Crystal & Symmetry & Case & Method & Result \\
\hline
PtIr$_2$Sc$_4$ & R$\bar{3}$m & 193Ir Mössbauer spectrum & DFT-r2SCAN & δ(Ir) relative to metallic Ir 2.33 mm/s \\
Ru$_2$CuRbO$_8$ & R$\bar{3}$ & - & DFT-HSE06 & calculated bandgap 0.43 eV \\
CaNa$_2$F$_4$ & I4$_1$/amd & - & DFT-r2SCAN & basal-plane hole effective mass 3.6 mₑ; c-axis hole mass m$_h$,c 11 mₑ \\
ZnPbNa$_2$F$_8$ & Cmmm & - & DFT-r2SCAN & mean Bader atomic volume of sodium 8.0 Å3; mean Bader atomic volume of lead 13.1 Å3; mean Bader atomic volume of zinc 9.8 Å3; mean Bader atomic volume of fluorine 16.3 Å3 \\
IrFe$_4$Zr$_5$ & P4/mmm & - & DFT-r2SCAN & interband imaginary permittivity ε″ at 3 eV 17; interband imaginary permittivity ε″ at 5 eV 13 \\
Y$_8$GeSe$_3$S$_4$ & R$\bar{3}$m & - & DFT-HSE06 & calculated bandgap 0.00 eV \\
Pd$_9$VSc$_2$ & P4/mmm & - & DFT-r2SCAN & bulk modulus B 167 GPa \\
Zn$_3$AuCu$_2$ & Cmmm & - & DFT-r2SCAN & R at λ = 450 nm 59 %; R at λ = 550 nm 67 %; R at λ = 633 nm 73 %; R at λ = 650 nm 76 % \\